First-principles data

scalar-relativistic r2SCAN predicts that an isolated pair of neutral P and Rh atoms (lowest electronic state found, spin-unrestricted) has a net number of unpaired spins (0.5 Å apart) of 2, a net number of unpaired spins (0.6 Å apart) of 0.00, a net number of unpaired spins (0.7 Å apart) of 2, a net number of unpaired spins (0.8 Å apart) of 2, a net number of unpaired spins (0.9 Å apart) of 2 and a net number of unpaired spins (1 Å apart) of 2.
PBEsol on HSE06 geometries gives the vacancy-Hf pair (Va_Ga–Hf_In) in GaInO4Zn (space group P2/m) (Ga and Zn ordered in rows, charge -1, spin 1/2, on the In site with 6 O at a mean 2.19 Å, about C1 symmetry, nucleus: In with 6 O at 2.13 to 2.22 Å, 4.87 Å from the atom with the most spin) a quadrupole coupling eQVzz/h of ¹¹⁵In of 173 MHz and a net spin on the atom (in its Voronoi cell) of 0.000 electrons.